Calculated properties

DFT (r2SCAN) run on MnFeCoNi [F-43m] finished: energy change from FM to the most stable non-FM ordering = 196 meV per magnetic atom
DFT (r2SCAN) run on spinel cobalt orthogermanate finished: energy change from FM to the most stable non-FM ordering = -108 meV per magnetic atom
DFT-PBE run on Na4Ni2Mn3O10 [C2] finished: energy change from FM to the most stable non-FM ordering = -61 meV per magnetic atom
r²SCAN+U run on Cs2Co2O5 [Cmc21] finished: energy change from FM to the most stable non-FM ordering = -439 meV per magnetic atom
DFT (r2SCAN) run on Sr5Fe6O18 [R3m] finished: energy change from FM to the most stable non-FM ordering = -39 meV per magnetic atom
r²SCAN+U+rVV10 run on Rb2NiFeCl6 [P4/mmm] finished: energy change from FM to the most stable non-FM ordering = -99.8 meV per magnetic atom
r²SCAN+U+rVV10 run on VTcBr2Cl4 [C2] finished: energy change from FM to the most stable non-FM ordering = -59 meV per magnetic atom
r²SCAN+rVV10 run on Cs2Mn7As4Te2 [Pmm2] finished: energy change from FM to the most stable non-FM ordering = -351 meV per magnetic atom
DFT (r2SCAN) run on Ge3VO8 [Cmmm] finished: energy change from FM to the most stable non-FM ordering = -6 meV per magnetic atom
DFT (r2SCAN) run on GdVC2 [P6_3/mmc] finished: energy change from FM to the most stable non-FM ordering = 23 meV per magnetic atom
r²SCAN+U run on Mg3Ni4O8 [R-3m] finished: energy change from FM to the most stable non-FM ordering = -2 meV per magnetic atom
r²SCAN+U run on Ni9O10 [C2/m] finished: energy change from FM to the most stable non-FM ordering = -69.1 meV per magnetic atom